r2SCAN with half a core hole gives an O atom (neighbours Ga at 1.82 Å (which has 5 O), Ga at 1.94 Å (5 O), In at 2.18 Å (6 O)) in a-InGaZnO4 cooled at a rate of 270 × 10¹² K/s (defect-free, quenched sample 5, rearranged to a lower form, 1 eV broadening, energy scale calibrated to ZnO's measured peak) (remark: not checked against measurements; a learned potential made the glass) an O K-edge σ_abs at peak 1 of 2 of 0.98 Mb and a maximum cross-section σ_max of O K-edge absorption peak 2 of 2 of 0.96 Mb.